Simulation summary

At the SevenNet-l3i5 (machine-learned potential) level, monoclinic CO₆Si₂ (C2) (-2% uniaxial strain along [010]) shows a volume per atom of 11 Å3/atom.
At the PBEsol level, orthorhombic FNbP (Cmmm) (-1.2% uniaxial strain along [010]) shows a volume per atom of 16 Å3/atom.